{"formula": "low-density a-InGaZnO4 model with ρ = 5.24 g·cm⁻³", "case": "O atom (neighbours Zn at 1.97 Å (which has 4 O), Zn at 2.05 Å (4 O), In at 2.09 Å (5 O), Zn at 2.13 Å (4 O); 3.0 Å from the defect) at an O vacancy holding two H (charge 0; as two H on metals; the missing O was bonded to 1 In, 1 Ga and 1 Zn; nearest metals Ga at 1.7 Å, Zn at 1.8 Å, In at 2.7 Å, Zn at 2.8 Å and In at 3.5 Å)", "xc": "LAK ΔSCF on r²SCAN geometries", "remark": "not checked against measurements; a learned potential made the glass", "O 1s core-level binding energy shift relative to the O average in the defect-free film [eV]": -0.19}
{"formula": "α-cristobalite SiO2(101) surface with 4.9 single silanol groups per nm²", "case": "O atom (in C4H11HfO3; bonded to H and Hf; accepting an H bond from O) of the adsorbed product of the step O-Hf(OEt)3* + H2O → O-Hf(OH)(OEt)2* + EtOH (earlier: Hf(OEt)4 monomer binds at O-H and loses OEt as EtOH), surface coverage 0.61 nm⁻²", "xc": "HSE06 ΔSCF on r²SCAN+rVV10 geometries", "remark": "not checked against measurements; the product may have lower forms", "E_B(O 1s) − E_B(O 1s of O bonded to 2 H in gas-phase H2O) [eV]": -2.28}